Calculated properties

1. monoclinic zirconium dioxide in P21/c, Cr dopant on a Zr site, net spin 1 μB at charge +1 and 2 μB at charge 0: HISS (remark: such values missed their lab check) vertical emission energy if radiative (electron capture at charge +1) 3.73 eV
2. InGaZnO4 with an amorphous structure, O atom (bonded to 1 In, 1 Ga and 2 Zn; 2.83 Å from the defect) at an O vacancy holding two H (charge +2; as one H on metal and a hydroxyl; the missing O was bonded to 3 In and 1 Zn; nearest metals In at 2.0 Å, In at 2.3 Å, In at 2.4 Å, Zn at 2.4 Å and Zn at 3.0 Å): HSE06 on r2SCAN geometries (remark: such values missed their lab check; a learned potential made the glass) quadrupole coupling C_Q of ¹⁷O 4.28 MHz
3. a-GaZnO (Ga:Zn = 1:1), defect-free, quenched sample 1: HSE06 ΔSCF on r2SCAN geometries (remark: such values missed their lab check; a learned potential made the glass) change in the mean binding-energy difference O 1s less Ga 2p (relative to crystalline β-Ga2O3) -0.13 eV, change in the mean binding-energy difference O 1s less Zn 2p (relative to crystalline ZnO) -0.19 eV
4. gaseous WSCl⁻, triplet, anion of: chlorosulfidotungsten: ωB97X-D3(BJ) (remark: a ground state's spin is unsure) zero-point energy 0.058 eV
5. (111) face of bare copper, ordered monolayer of the phosphonic acid C12H11O3P (R-PO(OH)2 → RPO3H* + ½ H2, R = biphenyl-4-yl), 5.21 molecules per nm², 2 per cell: BEEF-vdW on rev-vdW-DF2 geometries (remark: not checked against measurements) reaction energy per molecule (from the uncoated surface and the gas, negative if favourable) -0.19 eV, work function of the uncoated surface 4.99 eV
6. boron arsenide (BAs) in F-43m, In substituting for B at the (111) coherent twin boundary, a rotation twin, charge 0: r2SCAN (VASP) relaxation volume (far from the fault) 24.1 Å³
7. reaction Ir(Cp)* → Ir* + (Cp)* on Ir(111) precovered with 5.8 O per nm², 1.03 nm² cell: r2SCAN+rVV10//rev-vdW-DF2 (remark: the same calculation in rev-vdW-DF2 missed its lab check on clean surfaces' barriers; DFT didn't follow the whole path) activation barrier from the adsorbed reactant 2.30 eV, reverse activation barrier from the separately adsorbed products 1.87 eV, energy of the transition state less that on the clean surface, both relative to the gas 1.35 eV
8. scandium monosilicide (ScSi) in Cmcm, (201) surface plane, axes: 4.0 × 9.9 × 3.7 Å: optB88-vdW//rev-vdW-DF2 (remark: not checked against measurements) surface energy 1.74 J/m2
9. pair of neutral Br and Sb atoms in vacuum, lowest electronic state found, relative to the separate atoms: scalar-relativistic Hartree-Fock (remark: not checked against measurements) interaction energy (0.3 Å apart) 10580.0 eV, interaction energy (0.35 Å apart) 7207.8 eV, interaction energy (0.4 Å apart) 5073.3 eV, interaction energy (0.45 Å apart) 3573.1 eV, interaction energy (0.5 Å apart) 2598.1 eV, interaction energy (0.6 Å apart) 1484.8 eV
10. gas-phase dissociative electron attachment e⁻ + Hacnac → CH3C(O)CHC(CH3)NH + CH3⁻, parent molecule: 4-methylamino-3-penten-2-one: CCSD(T)//ωB97X-D3(BJ) (remark: not checked against measurements) thermochemical threshold energy at 0 K 3.25 eV
11. (001)-(2×1) surface of Si0.5Ge0.5 strained to silicon (−2.0%), hydrogen-terminated away from the reaction site, reaction Si2H6(g) → SiH3* + SiH3* (dissociative adsorption; SiH3 goes to the Si atom and SiH3 to the Ge atom) at the two atoms of one dimer (bare Si and bare Ge), 2.36 nm² cell: transition-state theory on r2SCAN+rVV10 (remark: this method missed its lab check on barriers; one random arrangement of the alloy) log10 of the rate of crossing the barrier in s⁻¹ (from the gas at 1 Torr, per free site, 400 °C) 0.4, log10 of the rate of crossing the barrier in s⁻¹ (from the gas at 1 Torr, per free site, 600 °C) 0.8, log10 of the rate of crossing the barrier in s⁻¹ (from the gas at 1 Torr, per free site, 800 °C) 1.1, log10 of the rate of crossing the barrier in s⁻¹ (from the gas at 1 Torr, per free site, 1000 °C) 1.3, log10 of the rate constant of crossing the barrier in s⁻¹ (from the adsorbed state, 400 °C) 7.5, log10 of the rate constant of crossing the barrier in s⁻¹ (from the adsorbed state, 600 °C) 8.6
12. amorphous In-Zn oxide (In:Zn = 1:3), O atom (bonded to 1 In and 3 Zn; 2.87 Å from the defect) at interstitial H (charge -1; as a hydroxyl; nearest metals Zn at 2.0 Å, Zn at 2.2 Å, Zn at 2.6 Å, In at 2.6 Å and Zn at 2.7 Å): r2SCAN (remark: such values missed their lab check; a learned potential made the glass; it may ionize in a larger cell; metals trap two of the electrons, and in HSE06 such forms are almost never as stable as charge +1) quadrupole coupling C_Q of ¹⁷O 3.11 MHz, field-gradient asymmetry η 0.51
13. (0001) surface of ruthenium with every fcc hollow occupied by one hydrogen atom, N atom (in C8H25N4Ti, which has no bond to the surface; bonded to H, 2 C and Ti) of reacted Ti(NMe2)4 (turned into C8H25N4Ti (with H from the slab, with no bond to the surface)), coverage 0.99 per nm²: RPBE ΔSCF on r2SCAN+rVV10 geometries (remark: its lab check passed, but had no case like this; other products may be lower; the hole is probably overscreened in this small cell; a charge-transfer final state, so the main line may lie higher) core-level N 1s binding energy (from the Fermi level, calibrated to one measured line) 400.80 eV
14. bare tungsten(110), reaction SiH3(NSi2H6) → SiH2(NSi2H6)* + H* at a full inhibitor layer of (dimethylamino)trimethylsilane (bound by SiMe3(NMe2) → SiC5H14N* + ½ H2; 2.0 per nm²), 1.48 nm² cell, gas at 10 Pa: transition-state theory on rev-vdW-DF2//r2SCAN+rVV10 (remark: not checked against measurements; assumes that the H is carried off; the inhibitors move aside, over an unknown barrier; with estimated vibrations) log10 of the net rate per site in s⁻¹, ignoring competing reactions (150 °C) 4.4, log10 of the net rate per site in s⁻¹, ignoring competing reactions (250 °C) 4.3, log10 of the net rate per site in s⁻¹, ignoring competing reactions (350 °C) 4.3
15. Be on Ta's site in amorphous TaN, mean over sites: PBEsol on r2SCAN geometries (remark: not checked against measurements; a learned potential made the glass; some hops don't start from their lowest state; some hops end in hardly any well; sites were chosen for an easy hop of the host's atom) barrier to hop into a neighbouring Ta vacancy 0.86 eV
16. the gas-phase dissociation S(OH)2 → S(OH) + OH: PBE0-D3(BJ)//ωB97X-D3(BJ) (remark: not checked against measurements) bond dissociation energy at 0 K 3.07 eV
17. the gas-phase dissociative ionization e⁻ + HfF2(NH3) → HfF2⁺ + NH3 + 2 e⁻: CCSD(T)//ωB97X-D3(BJ) (remark: not checked against measurements; the spin-orbit correction may lower a closed shell slightly too much) thermochemical threshold energy at 0 K 8.71 eV
18. Si32C16O48H32 model of organosilicate glass (SiCOH) in which one bridge in four is CH2, one HCl molecule, at one cell's lowest site, centred 2.61 Å from the nearest atom of the undisturbed glass, closest contact H to O 2.00 Å: rev-vdW-DF2 on r2SCAN+rVV10 geometries (remark: not checked against measurements; the glass is a bond-switching model) solution energy (from the free gas, negative if bound) -0.45 eV
19. La,Ce-codoped t-ZrO2 (P42/nmc) with 12.5% La and 6.25% Ce on the cation sublattice and 3.12% of O sites vacant for charge compensation, stress-free, one quasi-random Zr26La4Ce2O62 cell: r2SCAN+rVV10 (remark: the tetragonal cell is distorted, and is tetragonal only on average) mean Bader charge of La 2.16 e, mean Bader charge of Zr 2.69 e, mean Bader charge of Ce 2.41 e, mean Bader charge of O -1.34 e
20. clean (100) surface of silicon with p(2×2) ordering of buckled dimers, C atom (in C8H24N4Ta; bonded to 3 H and N; one of 8 alike) of reacted Ta(NMe2)5 (split into C6H18N3Ta (on Si) and 2 × C2H6N (on Si)), coverage 0.85 per nm²: PBEsol ΔSCF on r2SCAN+rVV10 geometries (remark: not checked against measurements; other products may be lower) core-level C 1s binding-energy shift (relative to C bonded to 3 H and N in gaseous Ta(NMe2)5) 0.61 eV
21. TaN in P-6m2, free-standing 0.72 nm thick (0001) film, 5 atomic layers, both faces Ta-terminated, with 6.7 O atoms/nm² adsorbed in an ordered layer on the top face, 300 K, current along [11-20]: r2SCAN (remark: not checked against measurements; a slightly lower magnetic state may exist; for the clean film: magnetic here, unlike the bulk, perhaps spuriously; for the clean film: functionals differ widely on its moments; for the clean film: not relaxed again in its lowest spin state; for the clean film: another spin state competes) ratio to the clean film's ballistic conductance (along the same crystal direction) 1.26
22. the gas-phase dissociation MoOCl(OMe)⁻ → MoCl(OMe)⁻ + O: ωB97M-V//ωB97X-D3(BJ) (remark: not checked against measurements) dissociation energy at 0 K 6.79 eV
23. diamond-cubic germanium, O substitutional, at the measured lattice, charge -2, Cs symmetry, atom: the defect's O, with 2 Ge as neighbours: r2SCAN bond angle Ge-O-Ge 152 degrees
24. bare NiSi(010) surface, indexed in Pnma with b as the shortest axis, HfCl4 adsorbed, 1.13 nm² cell: r2SCAN+rVV10 (remark: includes a rearrangement of the surface; the slab has a lower form) change in the cell's dipole moment on adsorption (positive if its positive end points outward) -0.11 e Å, change in work function on adsorption 0.19 eV, zero-point correction to the adsorption energy 0.04 eV, harmonic entropy of adsorption (250 °C, 1 bar) -195 J/(mol K)
25. regular O atom near the a-SiO2/a-InGaZnO4 interface (model 2), 3.4 Å into the amorphous InGaZnO4 from interface 2, total charge +1, reaction: O-H → H on another O, sought towards the channel's middle: HSE06 + transition-state theory with a kT/h prefactor (remark: one path at one site in one model; an end point may not be fully relaxed; not checked against measurements) log10 of the zero-point-corrected forward rate per second (at 125 °C) 8.3, log10 of the zero-point-corrected forward rate per second (at 400 °C) 10.4
26. cubic diamond (carbon), Hg substitutional, net spin 1 μB at charge -1 and 0 μB at charge -2: HSE06 mass-weighted displacement ΔQ between the charge states (-1/-2) 0.86 amu^½ Å, largest displacement of an atom between the charge states (-1/-2) 0.05 Å
27. gas-phase release of a singly charged iodine cation from CClI⁺ to form CCl: ωB97M-V//ωB97X-D3(BJ) (remark: not checked against measurements) dissociation energy at 0 K 3.56 eV
28. aluminum nitride (AlN) in P63mc, Zr substituting for Al at the I1 intrinsic stacking fault on (0001), charge +1: PBEsol on r2SCAN geometries (remark: not checked against measurements) segregation energy (on the site nearest the fault plane, negative if bound, from the side of the polar fault on which the guest's energy is lower) 0.023 eV, segregation energy (on the lowest site near the fault, negative if bound, from the side of the polar fault on which the guest's energy is lower) 0.017 eV
29. gas-phase release of a singly charged fluorine cation from MgF2⁺ to form MgF: ωB97M-V//ωB97X-D3(BJ) (remark: not checked against measurements; unsure, as CCSD(T) disagrees) dissociation energy at 0 K 10.80 eV
30. the aqueous cleavage of the Ge-Ge bond of GeH2(GeH3)-GeH3 (a cluster model of germanium) by HCl, 3 further explicit waters, etchant at 1 mol/L, its parts already together, direct path with no adduct: B3LYP-D4/C-PCM (remark: this method missed its lab check; ωB97M-V's barriers for Ge and SiGe are far above those from measured etch rates) Gibbs energy rise at 25 °C (between the two points that set ωB97M-V's barrier) 148.3 kJ/mol
31. the gas-phase dissociative ionization e⁻ + Al(NEtMe)3 → Al(NEtMe)2⁺ + NEtMe + 2 e⁻: r2SCAN-D4//ωB97X-D3(BJ) (remark: not checked against measurements) thermochemical threshold energy at 0 K 9.31 eV
32. amorphous-phase Ta3N5, one H2O molecule, at one cell's lowest site, centred 2.05 Å from the nearest atom of the undisturbed glass, closest contact H to N 1.62 Å: r2SCAN on r2SCAN+rVV10 geometries (remark: not checked against measurements; a learned potential made the glass; bonds of the glass change; for the intact gas, which may also react with the glass) solution energy (from the free gas, negative if bound) -0.34 eV